When hcp Sn [P63/mmc] is calculated with GFN1-xTB (tight binding), the energy relative to the diamond structure is -1186 meV/atom.